Computed values

We ran HSE06 on r²SCAN geometries on Si3Ge (P-4m2) with Mg on 2.08% of the Si sites (7.5×10²⁰ cm⁻³) (ordered alloy, periodic array of neutral dopants, site beside 2 Si and 2 Ge, at the undoped r2SCAN lattice, site symmetry mm2, no spin-orbit coupling) (remark: not checked against measurements; its carriers are neither clearly free nor bound) and found that its conduction-band shift ΔEc relative to the undoped crystal, aligned at the host cores is 0.062 eV, its spectral weight retained by the conduction band edge is 93 % and its fraction of the conduction band edge state on magnesium is 0.6 %. We ran TASK on r²SCAN geometries on GaN (P63mc) with As on 2.78% of the N sites (1.2×10²¹ cm⁻³) (periodic array of neutral dopants, at the undoped r2SCAN lattice, no spin-orbit coupling) (remark: not checked against measurements) and found that its conduction-band shift ΔEc relative to the undoped crystal, aligned at the host cores is 0.054 eV, its spectral weight retained by the conduction band edge is 95 % and its fraction of the conduction band edge state on arsenic is 0.8 %. When monoclinic β-Ga2O3 (C2/m) with 5.56% of the O atoms replaced by I (3.2×10²¹ cm⁻³) (q = 0 dopants in a periodic supercell, 3 Ga first neighbours incl. 1 tetrahedral Ga, undoped-host r2SCAN lattice parameters, scalar-relativistic) is calculated with HSE06 on r²SCAN geometries (remark: not checked against measurements), the conduction-band shift ΔEc relative to the undoped crystal, aligned at the host cores is -0.242 eV, the spectral weight retained by the conduction band edge is 84 % and the fraction of the conduction band edge state on iodine is 2.5 %. We ran TASK on r²SCAN geometries on silicon-doped AlP (F-43m) with a dopant concentration of 7.6×10²⁰ atoms/cm³ (3.12% of the phosphorus replaced) (periodically repeated neutral impurity with -43m point symmetry, at the pure host's r2SCAN lattice constants, SOC not included) (remark: not checked against measurements; another form is close in energy, and other methods may prefer it; its carriers are neither clearly free nor bound) and found that its conduction-band shift ΔEc relative to the undoped crystal, aligned at the host cores is 0.027 eV, its spectral weight retained by the conduction band edge is 100 %, its fraction of the conduction band edge state on silicon is 1.1 % and its exchange splitting of the conduction band minimum (minority minus majority spin) is 0.007 eV.